DFT results

formula & space group & system & functional & remark & result & expt. \\
\hline
SrCoTe$_{2}$O$_{6}$ & P2$_{1}$ & - & r²SCAN+U & - & largest atomic moment 2.58 μB; magnetisation 0.00 T; lead of parallel spins over the best other order -8.2 meV per magnetic atom & - \\
Fe$_{3}$Cu$_{5}$S$_{6}$Cl$_{2}$ & P6$_{3}$mc & - & r²SCAN & - & theoretical least direct gap 0.90 eV & - \\
OsHfLiSb & F$\bar{4}$3m & - & r²SCAN & - & bulk modulus 162 GPa & - \\
AlNaCs$_{2}$F$_{6}$ & P$\bar{6}$m2 & - & r²SCAN & - & density 4.11 g/cm³; energy above competing phases 85 meV/atom; cohesive energy 4.49 eV/atom & - \\
V$_{2}$CuAgSe$_{4}$ & I$\bar{4}$ & - & r²SCAN+rVV10 & - & density 5.30 g/cm³; energy above competing phases 188 meV/atom; cohesive energy 4.03 eV/atom & - \\
As$_{2}$O$_{3}$ & P4$_{2}$/nmc & - & r²SCAN+D4 & - & formation energy -1.20 eV/atom & As2O3 (phase not stated): formation enthalpy -656.8 kJ/mol \\
RhAcSi & P4/nmm & - & r²SCAN+rVV10 & - & density 8.13 g/cm³; energy above competing phases 96 meV/atom; cohesive energy 5.75 eV/atom; states at Fermi level 0.24 per eV per atom & - \\
FeTi2VO7 & P21/c & - & r²SCAN+U & - & theoretical least direct gap 1.22 eV & - \\
MnCuLiS$_{2}$ & P4$_{2}$22 & - & r²SCAN & - & largest altermagnetic splitting 0.30 eV; mean altermagnetic splitting 0.040 eV; lead of the best altermagnetic order over the best other 1.9 meV per magnetic atom & - \\
MoVKO$_{6}$ & Pnma & - & G0W0@r²SCAN & - & theoretical excess of the least direct gap over the band gap by G0W0, before the exciton 0.00 eV & - \\
MnLiO$_{2}$ & Imma & - & r²SCAN+U & - & magnetic moment 0.04 μB/atom & - \\
RbSr2I4Br & I4/mcm & - & r²SCAN+rVV10 & - & magnetic moment 0.00 μB/atom & - \\
Fe$_{5}$Cl$_{14}$ & P$\bar{1}$ & - & r²SCAN+rVV10 & - & density 3.03 g/cm³; energy above competing phases 5 meV/atom; cohesive energy 3.41 eV/atom & - \\
Cs$_{2}$SiP$_{2}$ & Ibam & - & GGA-PBE & - & density 3.44 g/cm³; cohesive energy 3.10 eV/atom & - \\
KNa2Cu3Te3 & P-6m2 & - & r²SCAN & - & electronic permittivity 7.20 & - \\
PdNiKF$_{5}$ & Amm2 & - & r²SCAN+U & - & theoretical band gap 1.55 eV & - \\
KNa2BiF6 & Pmn21 & - & r²SCAN & - & formation energy -2.82 eV/atom & - \\
CoCuLiF$_{6}$ & Pc & - & r²SCAN+U & - & formation energy -2.29 eV/atom & - \\
orthorhombic KCdF3 & Pnma & - & r²SCAN & - & formation energy -2.71 eV/atom & - \\
ThMnNi4 & Cmmm & double counting: fixed, kelvin: 600 & PBEsol+DMFT at 600 K with a fixed double counting & - & magnetic ions' share of the states at the poorer edge of the gap by DMFT, taken as 0 if there is no gap or a wide band sets it 0.0 % & - \\
LiBaBr3 & Pnma & - & r²SCAN & - & formation energy -2.20 eV/atom & - \\
NaCl-type BiLu & - & - & GGA-PBE & - & density 10.51 g/cm³; energy above competing phases -225 meV/atom; cohesive energy 4.07 eV/atom; states at Fermi level 0.15 per eV per atom & - \\
AlSiP$_{3}$ & Pnma & - & r²SCAN & - & density 2.65 g/cm³; energy above competing phases 76 meV/atom; cohesive energy 4.00 eV/atom & - \\
Rb2HfBr6 & Fm-3m & - & GGA-PBE & - & magnetic moment 0.00 μB/atom & - \\
FeMoI5 & C2/m & - & r²SCAN+U+rVV10 & - & density 4.92 g/cm³ & - \\
YTlO$_{2}$Cl$_{2}$ & Pmmn & - & r²SCAN & - & formation energy -2.10 eV/atom & - \\
Mo$_{2}$SiSe$_{6}$ & P2 & - & HSE & - & theoretical least direct gap 1.88 eV & - \\
Rb2AuSn & P-4m2 & - & mBJ & - & theoretical excess of the least direct gap over the band gap in mBJ 0.00 eV & - \\
Cr$_{2}$O$_{5}$P & I4$_{1}$/amd & - & GGA-PBE & - & largest atomic moment 2.68 μB; magnetisation 0.00 T; size of the spin polarisation at Fermi level 0.0 %; lead of parallel spins over the best other order -98 meV per magnetic atom & - \\
Rh$_{2}$CsSb$_{2}$ & I4/mmm & - & r²SCAN & - & density 6.89 g/cm³; energy above competing phases -88 meV/atom; cohesive energy 3.91 eV/atom; states at Fermi level 0.30 per eV per atom & - \\
NiTiGe & P6$_{3}$mc & spin polarization neglected & r²SCAN & - & shear modulus 90 GPa; Young's modulus 227 GPa & - \\
MnNdSi & P4/nmm & - & r²SCAN & 4f moments left out & magnetic moment 0.00 μB/atom & - \\